Compound	Symmetry	Case	Theory	Surface formation energy [J m-2]
lacunar spinel Ti4GaS8(0 0 1) surface	-	9.8 Å film	DFT-PBEsol	0.28
Mg2Au2Ag(1 0 1) surface	P4/mbm	11.9 Å film	DFT-r2SCAN	0.97